{"compound": "SnO2 (P42/mnm) with Hf on 4.17% of the Sn sites (1.1×10²¹ cm⁻³)", "system": "periodic array of neutral dopants, at the undoped r2SCAN lattice, no spin-orbit coupling", "method": "HSE06 on r²SCAN geometries", "remark": "not checked against measurements", "host-core-aligned shift of the valence band maximum (VBM) with doping [eV]": 0.006, "unfolded weight at the valence band edge E_v [%]": 100, "Hf character of the VBM [%]": 0.0, "ΔE_C on doping (host-core aligned) [eV]": 0.162, "CBM spectral weight [%]": 96, "percentage contribution of hafnium to the conduction band minimum (CBM) [%]": 0.8}
{"compound": "the (332)[1-10] symmetric tilt grain boundary in β-Sn", "method": "DFT-PBEsol", "remark": "not checked against measurements", "work of separation [J m⁻²]": 1.01}
{"compound": "rutile osmium dioxide", "system": "relaxed using the r2SCAN functional", "method": "PBEsol + Boltzmann transport with a constant relaxation time", "remark": "the same calculation in r2SCAN missed its lab check on Hall coefficients for a constant mean free path; a component's sign depends on the scattering that is assumed", "weak-field ordinary Hall coefficient at 295 K with the magnetic field along the a axis [×10⁻¹⁰ m³/C]": 0.576, "ordinary weak-field Hall coefficient at 295 K with the field along the c axis (negative for electron-like carriers) [×10⁻¹⁰ m³/C]": -1.16, "ordinary R_H at 295 K (low-field limit, directional average, negative if electron-like) [×10⁻¹⁰ m³/C]": -0.004}
{"compound": "bilayer of H-WSTe (S-W-Te from the bottom) on WSe2 in AbA BcB stacking", "system": "stacking order: bottom → top, anions: uppercase, in-plane lattices: strained to match", "method": "optB86b-vdW", "remark": "not checked against measurements", "electrostatic potential jump from the vacuum below to the vacuum above [mV]": 1273.4, "interlayer shear phonon frequency with the layers treated as rigid [1/cm]": 16.1, "wavenumber of the rigid-layer breathing mode [1/cm]": 26.0}
{"compound": "Co_6 cluster adsorbed on Ta(110)", "system": "most favorable stacked or standing-up configuration", "method": "r²SCAN+rVV10", "min. d(Co–Co), intracluster [angstrom]": 2.30, "shortest bond length to surface Ta [angstrom]": 2.43, "cluster net charge from Bader analysis [e]": -2.25, "Σm_Hirshfeld over the cluster atoms (spin only) [μB]": 10.4, "energy to detach the cluster from the support with its shape held frozen (positive if bound) [eV]": 16.27}
{"compound": "loss of one H atom from adsorbed SiHI2 to the Co/Si-terminated CoSi2(110) surface, leaving SiI2* and H*", "method": "optB88-vdW//rev-vdW-DF2", "remark": "not checked against measurements; an adsorbate has partly split", "reaction energy with each species adsorbed separately [eV]": 0.01}
{"compound": "diamond cubic silicon", "system": "Au_Si–Sb_Si, total spin moment of 1 μB in the +1 charge state and 2 μB in the 0 charge state", "method": "r²SCAN + one-dimensional multiphonon theory with HSE06 coupling", "remark": "the spin is unsure; the carrier changes its orbital on the way; from an extrapolated curve; other routes probably dominate; such values missed their lab check badly, and real capture can be far faster", "direct nonradiative multiphonon electron capture cross section at T = 300 K, initial charge state +1 [cm²]": 2.3e-24}
{"compound": "gas-phase reaction NBr2 → NBr + Br", "method": "ωB97M-V//PBE0-D3(BJ)", "remark": "not checked against measurements", "bond dissociation enthalpy at 298 K [kJ mol⁻¹]": 144.9, "reaction free energy at 298 K and 1 bar [kJ mol⁻¹]": 110, "reaction free energy at 500 K and 1 bar [kJ mol⁻¹]": 87, "reaction free energy at 700 K and 1 bar [kJ mol⁻¹]": 63}